First-principles data

* W (110), bare, reaction SiH3(NSi2H6) → SiH3(NSi2H6)* (between the inhibitors) at a full inhibitor layer of aniline (bound by aniline → C6H6N* + ½ H2; 2.7 per nm²), 1.48 nm² cell: r2SCAN+rVV10 (remark: not checked against measurements; the inhibitors move aside, over an unknown barrier) ΔE_rxn (separated reactants → adsorbed products) -2.38 eV
* monoclinic HfO2(001) after amination to coverages of 3.8 nm⁻² bridging NH2 and 3.8 nm⁻² bridging OH, reaction Ru(EtCp)2 → Ru(EtCp)* + EtCp* (Ru(EtCp)2 = bis(ethylcyclopentadienyl)ruthenium), 1.06 nm² cell: rev-vdW-DF2//r2SCAN+rVV10 (remark: not checked against measurements; the slab has a lower form) reaction energy from the separated reactants to the adsorbed products, with the surface annealed 2.16 eV
* amorphous SiO2 with 4.1 OH per nm², reaction O-H* + HfCl4 → O-HfCl3* + HCl at a full inhibitor layer of octylphosphonic acid (bound by OctPO3H2 + OH* → PC8H18O3* + H2O; 4.1 per nm²), less one molecule per cell,, 1.45 nm² cell: r2SCAN+rVV10 (remark: not checked against measurements; one patch of a glass that a learned potential made; the reference layer relaxed to a lower form; the slab has a lower form) ΔE_rxn (separated reactants → adsorbed products) -1.23 eV, reaction energy from the separated reactants to the separated products -1.11 eV
* Ru (0001), bare, reaction Si(NCO)4 → Si(NCO)3* + NCO*, 1.01 nm² cell: r2SCAN+rVV10 (remark: not checked against measurements) reaction energy from the separated reactants to the adsorbed products, with the surface annealed -2.53 eV
* clean (100)-oriented TiN surface, reaction RuO4 → RuO3* + O* at a full inhibitor layer of octylphosphonic acid (bound by OctPO3H2 → PC8H18O3* + ½ H2; 5.0 per nm²), 1.78 nm² cell: rev-vdW-DF2//r2SCAN+rVV10 (remark: not checked against measurements; its electronic state is in doubt; other bonds change too) ΔE_rxn (separated reactants → adsorbed products) -2.06 eV
* Cu (111), bare, reaction HfCp2Me2 → Hf(C5H5)2Me* + Me* (HfCp2Me2 = bis(cyclopentadienyl)dimethylhafnium) at a full inhibitor layer of pyridine (bound by pyridine → C5H4N* + ½ H2; 4.7 per nm²), less one molecule per cell,, 1.48 nm² cell: rev-vdW-DF2//r2SCAN+rVV10 (remark: not checked against measurements) ΔE_rxn (separated reactants → adsorbed products) 0.42 eV